Simulation summary

At the DFT (r2SCAN) level, a neutral palladium-on-selenium antisite (Pd_Se) (next to 2 Pd and 2 Ta) in a sheet of PdTa2Se5 (supercell of 32 atoms) (remark: doubtful) shows a WF of 5.04 eV.
According to DFT (r2SCAN), the (100) surface plane of Ag2NiSn (space group P4/nmm) (4.2-Å-thick slab) has a calculated band gap Eg of 0.00 eV.